Calculated properties

| Crystal | Space group | Case | Method | Remark | Result |
|---|---|---|---|---|---|
| atomic O on MeCp/Ru(0001) (1.9 MeCp per nm²) | - | surface cell area 1.59 nm² | r2SCAN+rVV10//rev-vdW-DF2 | the same calculation in rev-vdW-DF2 missed its lab check on clean surfaces | E_form using H₂O gas and H₂ gas as references -0.67 eV |
| IrSi | Pnma | vacancy-mediated Rh diffusion, initial Rh substitution on the Si sublattice with an Si vacancy, most stable pair places Rh on an Ir site, setting b < a < c | PBEsol on r2SCAN geometries | not checked against measurements; the host rearranges differently round the pair and the lone vacancy | impurity–vacancy binding energy (positive if attractive) 0.58 eV |
| silicon dangling bond back-bonded to three silicon atoms near the interface of Al₂O₃ with Si(001) | - | 0.9 Å into the Si from interface 1, the upper (001) face of Si against Al2O3, total charge 0, reaction: Si-H + NH3 → Si-NH2 + H2 | r2SCAN+rVV10 | one path at one site in one model; an end point may not be fully relaxed; not checked against measurements | final-state energy relative to the isolated neutral passivated site and gas-phase NH₃ -0.15 eV |
| adsorbed CH₃CHNCH₃ → adsorbed CH₃CNCH₃ + adsorbed H on η2-CuAl(001) with Al/Cu termination, lattice axes labelled so that b < c < a | - | - | harmonic transition-state theory on r2SCAN+rVV10//rev-vdW-DF2 | the same calculation in rev-vdW-DF2 missed its lab check on barriers | log10(k_1/s⁻¹), forward step, T = 200 °C 9.5; log10(k_1/s⁻¹), forward step, T = 300 °C 10.2; log10(k_1/s⁻¹), forward step, T = 400 °C 10.7; common logarithm of the rate constant of the back reaction in s⁻¹ per site, at 300 °C and unit coverages 9.0; log10 of the reaction probability per gas-surface collision at 300 °C 0.0 |